{"formula": "m-ZrO2", "case": "Ti at the Zr position paired with C at the O position (Ti_Zr–C_O), charge +1, spin 1/2, on the O site with 3 Zr at a mean 2.09 Å, about C1 symmetry, nucleus: Ti with 1 C at 1.97 Å and 6 O at 1.98 to 2.28 Å, part of the defect, 1.97 Å from the atom with the most spin", "xc": "DD-PBE0 on HSE06 geometries", "remark": "not checked against measurements; this charge is never the stable one; the sign means little, as η is near 1", "quadrupole coupling constant eQV_zz/h for titanium-47 [MHz]": 31.7}
{"formula": "AlN, layered hexagonal, buckling suppressed by constraint, cation-site dopants Mg (8.33%) and Hf (8.33%)", "case": "clamped to the wurtzite phase's (0001) plane at +3% biaxial strain, one quasi-random Al40Mg4Hf4N48 cell", "xc": "r²SCAN+rVV10", "effective coordination number of Al": 4.1, "average bond length of Al [Å]": 1.907, "effective coordination number of Mg": 4.6, "average bond length of Mg [Å]": 2.047, "effective coordination number of Hf": 4.6, "average bond length of Hf [Å]": 2.049}
{"formula": "a free-standing (101) film of 4 cation layers cut from polar orthorhombic (Pca21) Hf0.5Zr0.5O2", "case": "polar axis c, Hf and Zr in alternate planes, with 1 × (F⁻ added on the positive face and O replaced by F on the negative face) per 37 Å² cell", "xc": "PBEsol on r²SCAN+rVV10 geometries", "remark": "not checked against measurements; the bare film is only metastable", "reaction energy per pair of surface charges added to the bare film, consuming HF and releasing H2O (negative = favorable) [eV]": -3.390}
{"formula": "HCl-dosed clean amorphous HfO2, 0.8 HCl/nm²", "case": "recoil ejection of HfCl from the surface, kick along the outward normal to the group HfCl as a whole, which has 5 Hf-O bonds to the surface and whose Hf lies 2.21 Å below the highest atom, 1.19 nm² cell at 0 K, one trajectory after a recoil of 25.37 eV", "xc": "r²SCAN molecular dynamics", "remark": "may be off, as the trajectory didn't conserve energy well; a learned potential made the glass", "off-normal angle of the HfClO2 trajectory as it gets clear of the surface [°]": 49, "lateral kinetic energy of HfClO2 as it clears the surface [eV]": 1.28, "rovibrational kinetic energy of HfClO2 as it clears the surface [eV]": 0.84, "E_kin of the slab at the instant the ejected HfClO2 clears the surface [eV]": 4.81, "maximum atomic displacement in the slab as the HfClO2 clears the surface [Å]": 2.36}
{"formula": "amorphous InGaZnO4 with 6.9 OH per nm²", "case": "band of the Ti-Cl stretch of Cl bonded to Ti (mixed with the Ti-Cl stretch of Cl bonded to Ga and Ti; Zn-O stretch of OH bonded to two Zn; the lower in wavenumber of 2 such; one mode per cell) at the reacting site after the step O-H* + TiCl4 → O-TiCl3* + HCl, 1.2 nm² cell", "xc": "PBEsol", "remark": "not checked against measurements; one small patch, and a learned potential made the glass; the product may have lower forms; less sure, as it couples to atoms that were held", "infrared intensity I⊥ (per cell, field perpendicular to the surface plane) [km/mol]": 16}
{"formula": "SrF2(111)", "case": "reaction Sr* + 2 F* + 2 Ga(NMe2)3(g) → Sr vacancy + Sr(NMe2)2(g) + 2 GaF(NMe2)2(g) at a top Sr atom (originally bonded to 7 F), 1.29 nm² cell", "xc": "ωB97M-V//r²SCAN+rVV10", "remark": "r2SCAN+rVV10 missed its lab check on which materials etch", "ΔE_overall per atom removed [eV]": 8.91}
{"formula": "amorphous gallium zinc oxide with an atomic Ga:Zn ratio of 1:1", "case": "Ga atom (bonded to 4 O; 3.28 Å from the defect) at an O vacancy holding one H (charge +1; as H on metal; the missing O was bonded to 2 Ga and 1 Zn; nearest metals Ga at 1.5 Å, Ga at 2.1 Å, Zn at 2.3 Å, Ga at 3.3 Å and Ga at 3.4 Å)", "xc": "HSE06 on r²SCAN geometries", "remark": "such values missed their lab check; a learned potential made the glass", "C_Q(⁷¹Ga) [MHz]": 19.9}
{"formula": "cleavage of one Al–F bond in adsorbed Al(CH3CH(CH2)CH3)F2 to give adsorbed Al(CH3CH(CH2)CH3)F and F on Al-terminated Ni2Al3(10-11)", "xc": "harmonic transition-state theory on optB88-vdW//rev-vdW-DF2", "remark": "the same calculation in rev-vdW-DF2 missed its lab check on barriers", "log10(k1/s⁻¹), forward step, T = 200 °C": 5.7, "log10(k1/s⁻¹), forward step, T = 300 °C": 7.0, "log10(k1/s⁻¹), forward step, T = 400 °C": 8.0, "300 °C reverse rate constant per site at unit coverages, log10(k/s⁻¹)": 10.1, "log10 of the reactive sticking coefficient at 300 °C": 0.0}
{"formula": "amorphous In-Ga-Zn-O (In:Ga:Zn = 3:2:1)", "case": "O atom (bonded to 3 In and 1 Zn; 3.85 Å from the defect) at an O vacancy holding one H (charge -1; as H on metal; the missing O was bonded to 4 In; nearest metals In at 1.9 Å, In at 2.1 Å, In at 2.4 Å, In at 2.9 Å and Ga at 3.5 Å)", "xc": "r2SCAN", "remark": "not checked against measurements; a learned potential made the glass; it may ionize in a larger cell; metals trap two of the electrons, and in HSE06 such forms are almost never as stable as charge +1; without the cell's charged background, about 0.2 eV higher per unit of positive charge; with the core hole its sign may differ", "initial-state O 1s binding energy relative to the average for oxygen in the defect-free film [eV]": -0.39, "O 1s BE shift (initial state only, same atom, defective minus pristine) [eV]": -0.15}
{"formula": "a shorted capacitor of polar (Pca21) Hf0.5Zr0.5O2 (111) between Pt(111) electrodes", "case": "6 cation planes thick, ordered alloy, fcc Pt strained to fit the film, abrupt single-domain model, polarization counted from cubic fluorite, with 1/2 H added for each outermost cation at its top interface, polarized toward the top interface", "xc": "PBEsol on r²SCAN+rVV10 geometries", "remark": "not checked against measurements; an electrode reconstructed; an electrode reconstructed in the reference capacitor; includes any change in the interface's reconstruction", "energy change from the stoichiometric interface, relative to H2 at 0 K, uncorrected [eV per H added]": -0.25}
{"formula": "Al on Ga's site with added H near the interface of amorphous SiO2 on β-Ga2O3(-201)", "case": "2.5 Å into the β-Ga2O3 from interface 1", "xc": "HISS", "remark": "one site in one model; includes a wider rearrangement of the stack; its depth differs with its charge; not checked against measurements", "E_bind of H (isolated-atom reference, positive = stable against loss of the atom), same charge +2 with and without the atom [eV]": 3.51, "binding energy (positive if bound) relative to a free H atom (Fermi level at the VBM of β-Ga2O3) [eV]": 5.58}
{"formula": "amorphous In-Zn oxide (In:Zn = 1:1)", "case": "O atom (of a hydroxyl; neighbours Zn at 2.07 Å (which has 4 O), Zn at 2.07 Å (4 O), Zn at 2.07 Å (4 O); H at 0.987 Å; 0.99 Å from the defect) at interstitial H (charge +1; as a hydroxyl; nearest metals Zn at 2.3 Å, Zn at 2.3 Å, Zn at 2.6 Å, Zn at 2.9 Å and In at 3.0 Å)", "xc": "r²SCAN with a full core hole", "remark": "such values missed their lab check; a learned potential made the glass", "O K-edge absorption onset shift relative to the same atom without the defect [eV]": 1.75, "E_centroid(with defect) − E_centroid(without defect) for the same atom's O K-edge absorption [eV]": 0.91}
{"formula": "β-Si3N4(10-10) with 4.5 NH2/nm² and 4.5 NH/nm²", "case": "band of the scissor of NH2 bonded to Si (one mode per cell) at the reacting site after the step N-H* + SiMe3(NMe2) → N-SiMe3* + HNMe2, 1.3 nm² cell", "xc": "HSE06-D3(BJ)", "remark": "such values missed their lab check in r2SCAN+rVV10; the product may have lower forms", "ν̃_harm [1/cm]": 1606}
{"formula": "low quartz (SiO2)", "case": "Hf at the Si position paired with Hf at the Si position (Hf_Si–Hf_Si), charge +1, spin 1/2, about C1 symmetry, nucleus: Si with 4 O at 1.59 to 1.63 Å, 3.53 Å from the atom with the most spin", "xc": "HSE06", "remark": "the isotropic part lacks core polarization", "isotropic HFCC of ²⁹Si [MHz]": 3.05, "b(²⁹Si) (A∥ = a + 2b) [MHz]": -0.42}
{"formula": "GaN", "case": "H at an interstitial site paired with In at the Ga position (H_i–In_Ga), charge +1, atom: Ga with 4 N at 1.91 to 2.04 Å, 2.1 Å from the defect", "xc": "PBEsol ΔSCF on r²SCAN geometries", "remark": "such values missed their lab check, which had only other elements", "ΔEB(Ga 2p) relative to the perfect crystal [eV]": 0.72}
{"formula": "reaction SiH4* → SiH3* + H* on Si-terminated IrSi(011) (axes b < a < c) precovered with 2.5 CH2CHCH2 per nm²", "case": "1.57 nm² cell", "xc": "RPBE//rev-vdW-DF2", "remark": "any barrier to entering the layer is left out", "transition-state energy relative to the gas-phase reactant [eV]": 0.77}